DFT results

Calculations on the (100) surface of Rh5Al [Cmmm] (11.3 Å film) with BEEF-vdW yield a work function of 5.12 eV.
Calculations on As substituting for In in L12 Pt3In [Pm-3m] (1 in 8) with SOGGA11 yield a substitution energy of 1.16 eV.
With r²SCAN, we obtain for a neutral Ni vacancy in YNiAl4 [P21/m] (24-atom cell, from the pure elements) a defect formation energy of 2.16 eV.
With PBEsol, we obtain for TiNbWAl [P4mm] an elastic constant C13 of 123.7 GPa, an elastic constant C33 of 230.2 GPa, an elastic constant C44 of 81.86 GPa, a Poisson's ratio (Hill average) of 0.306, a longitudinal speed of sound in a polycrystal of 5.482 km/s and a transverse speed of sound in a polycrystal of 2.897 km/s.
With PBEsol, we obtain for the neutral Au vacancy (V_Au) in Ca₂AuO₂Br [R-3m] (supercell of 24 atoms) a net spin moment of the cell of 1 μB and a largest spin moment on one atom of 0.191 μB.
Calculations on a P-for-N substitution (P_N) in Ba₈AuN₂ [P-1] (substituted fraction x = 1/6) with PBEsol (remark: doubtful: the cells may differ in a second way, such as a distortion that only some of them made, so their differences needn't come from the stated change) yield a mean distance from the doped site to its 4 nearest neighbours of 3.050 Å.
Calculations on the (010) surface of VPd6Cu5 [Cmmm] (5.8 Å film) with optPBE-vdW yield a work function of 4.88 eV.
With HSE06, we obtain for YMoO4 [I41/amd] (remark: doubtful) a theoretical band gap of 1.35 eV.
Calculations on Nb4AlSiC2 [P-6m2] with r²SCAN yield a density of states within about 0.2 eV of the Fermi level of 0.324 states/eV per atom.
Calculations on W substituting for Hf in Hf2Si [I4/mcm] (1 in 16) with PBEsol yield a substitution energy of 0.88 eV.
With HSE12s, we obtain for W₂NiB₂(010) surface [Immm] (4.5-Å-thick slab) (remark: doubtful) an electron affinity of 4.76 eV.
Calculations on the neutral Si vacancy (Vac_Si) (next to 4 Si, 2 Ti and 2 V) in ZrTi₂VSi₈ [Amm2] (supercell of 36 atoms) with r²SCAN yield a mean outward shift of the defect site's first shell of neighbours of -0.028 Å and a largest shift of a host atom of 0.190 Å.
Calculations on the (10-10) surface of SrCa2O3 [P-3m1] (12.0 Å film) with HSE06 yield a theoretical band gap of 1.37 eV.
Calculations on the neutral Cs vacancy (V_Cs) in double perovskite Cs₂NaSbCl₆ (supercell of 30 atoms) with LDA yield a net spin moment of the cell of 0.988 μB and a largest spin moment on one atom of 0.089 μB.
Calculations on MoAsP [P1] with LAK yield a density of states within about 0.4 eV of the Fermi level of 0.175 states/eV per atom.
With r2SCAN+SOC, we obtain for the (10-10) surface of Mg3La3Ir2Au [P-62m] (19.6 Å film) (remark: doubtful: it includes the strain energy of another functional's geometry) a surface energy of 0.94 J/m².